Simulation summary

## MoWSe₄ [Pmmn], freestanding sheet, 2-layer slab
LDA results
conduction band minimum below the vacuum level: 4.23 eV

## GaAlIn₄Se₆, freestanding sheet
PBE+D3 results
remark: doubtful
conduction band minimum below the vacuum level: 3.92 eV

## α-HGaO₂ [Pnma], (010) facet, film thickness 7.4 Å
PBE results
conduction band minimum below the vacuum level: 4.04 eV

## Sb₂Te₂Se, freestanding sheet
HSE06@PBE results
remark: doubtful
conduction band minimum below the vacuum level: 4.04 eV